Computed values

GdBaO3 (space group R-3c, rhombohedral) / HISS / largest spin moment on one atom: 6.798 μB
PdRuAs (space group F-43m, cubic), neutral vacancy on the Pd sublattice, 48-atom cell / r²SCAN / density of states within about 0.4 eV of the Fermi level: 0.540 states/eV per atom
(11-20) Ge3Si6C surface (space group R3m, rhombohedral), 7.5 Å film / LDA (remark: doubtful: the cells may differ in a second way, such as a distortion that only some of them made, so their differences needn't come from the stated change) / density of states within about 0.2 eV of the Fermi level: 0.236 states/eV per atom
MgRb2Cl2I2 (space group I4/mmm, tetragonal) / r²SCAN / hole mass (harmonic mean over directions): 1.135 m_e
KTaO3 (potassium tantalate) (space group Cmmm, orthorhombic), neutral vacancy on the O sublattice (site 3 of 3), 30-atom cell / BEEF-vdW (remark: doubtful: the moment doesn't fit the electron count, so bands are partly filled on this k-mesh) / net spin moment of the cell: 1.045 μB / largest spin moment on one atom: 0.131 μB
TlHClBr (space group Cm), (010) surface, 7.5 Å film / HSE / theoretical smallest direct gap: 4.262 eV
θ-Al2Cu (space group I4/mcm) / r2SCAN+SOC / density of states within about 0.4 eV of the Fermi level: 0.319 states/eV per atom
AlB2P3 (space group Pmm2, orthorhombic), Ga on the Al site, 1 in 8 / r²SCAN / substitution energy: 0.19 eV
D019 Rh3Mo / r²SCAN / density of states within about 0.4 eV of the Fermi level: 0.764 states/eV per atom
α-AgGaO2 (space group R-3m), Al substituting for Ag, 1 in 7 / HSEsol / theoretical widest gap near the Fermi level: 1.008 eV / theoretical gap between filled and empty levels: 1.008 eV; vs experimental value: undoped AgGaO2 (α, delafossite, R-3m): band gap 2.38 eV
Sr2Y2Cu2SeSTe4 (space group Amm2) / PET-OMat-S+D3(BJ) (machine-learned potential) / bulk modulus: 52 GPa
ReW3Se8 (space group Imm2, orthorhombic), P on the Se site (site 4 of 4), 1 in 16 / GFN1-xTB (tight binding) / density of states within about 0.4 eV of the Fermi level: 0.157 states/eV per atom